RPBE ΔSCF on r²SCAN+rVV10 geometries run on 0.5 ML O(3-fold hollow)/Mo(110)-(2×1), surface Mo atom (bonded to 2 O and 10 Mo, and to Cl of the adsorbate; 1.1 Å below the adsorbate-free surface's top heavy atom) beside reacted BCl3 (split into BCl2 (on Mo and O) and Cl (on Mo)), coverage 0.89 per nm² (remark: its lab check passed, but had no case like this; other products may be lower) finished: binding energy of the Mo 3d5/2 photoemission line (zero at the Fermi level, calibrated using one measured line) = 228.29 eV, Mo 3d5/2 binding energy shift relative to the substrate peak = 0.40 eV